DFT results

1. TaNiB (Cmcm, #63), r2SCAN-optimized geometry with lattice parameters c < a < b: LAK Sharvin conductance per unit area through the (001) plane 0.483 ×10¹⁵ S/m², Sharvin conductance per unit area through the (100) plane 0.552 ×10¹⁵ S/m², Sharvin conductance per unit area through the (010) plane 0.219 ×10¹⁵ S/m², Sharvin conductance per unit area through the (110) plane 0.541 ×10¹⁵ S/m², Sharvin conductance per unit area through the (101) plane 0.520 ×10¹⁵ S/m², Sharvin conductance per unit area through the (011) plane 0.472 ×10¹⁵ S/m²
2. gas-phase dissociative ionization e⁻ + ReO(NMe2) → Re(NMe2)⁺ + O + 2 e⁻: B2GP-PLYP-D3(BJ)//ωB97X-D3(BJ) (remark: not checked against measurements; a ground state's spin is unsure) thermochemical threshold Eth(0 K) 13.89 eV
3. clean W(110) surface, reaction Hf(MeCp)2Me(OMe) → Hf(MeCp)2(OMe)* + Me* (Hf(MeCp)2Me(OMe) = methoxo(methyl)bis(methylcyclopentadienyl)hafnium) at a full inhibitor layer of butanal (bound by butanal → C4H7O* + ½ H2; 4.0 per nm²), less one molecule per cell,, 1.48 nm² slab cell, gas phase at 10 Pa: transition-state theory on optB88-vdW//r2SCAN+rVV10 (remark: not checked against measurements; from a constrained structure, not a true saddle; the inhibitors move aside, over an unknown barrier; the product can fall back, so it assumes a further step that takes 1 s; with estimated vibrations) log10(net TOF / s⁻¹) at 150 °C, without competing reactions -34.8, log10(net TOF / s⁻¹) at 250 °C, without competing reactions -31.3, log10(net TOF / s⁻¹) at 350 °C, without competing reactions -29.1
4. beta-silicon nitride (P63/m, #176), H_i–Al_Si, charge -1, spin 1/2, about Cs symmetry, nucleus: Si with 4 N at 1.70 to 1.75 Å, 3.0 Å from the atom with the most spin, mean of 2 alike: r2SCAN on HSE06 geometries (remark: this charge is never the stable one) spin density integrated over the atom's Voronoi cell 0.001 electrons